diamond cubic Si (Fd-3m), Se–Al complex (Se$_\text{Si}$–Al$_\text{Si}$), lowest-energy configuration for each charge state | r2SCAN meta-GGA | relaxation volume of the defect with charge +1, electron chemical potential at the VBM: 9.5 Å3 | relaxation volume at charge +1, Fermi level at the bottom of the conduction band: 6.7 Å3 | dE_f/dε_∥ ((001) biaxial strain, tension positive, charge state +1, E$_F$ = E$_{VBM}$): -73 meV/% | strain sensitivity of the defect formation energy under [110] uniaxial tensile stress, signed minimum over orientations (q = +1, Fermi level at VBM): -39 meV/% | maximum strain derivative of the defect formation energy over orientations, uniaxial tension along [110], charge state +1, Fermi level at the VBM: -29 meV/%
sublimation 1/2 Ga2(C5H10N)2(Me)4(s) → GaC7H16N(g) (C5H10N has SMILES [NH-]C1CCCC1), molecular crystal, space group P21, hypothetical packing copied from the Al analogue | r2SCAN+rVV10//rev-vdW-DF2 (remark: the same calculation in rev-vdW-DF2 missed its lab check on differences between like compounds) | sublimation energy at 0 K without ZPE: 166.8 kJ/mol | Δ$_{sub}$H at 298 K: 160.5 kJ/mol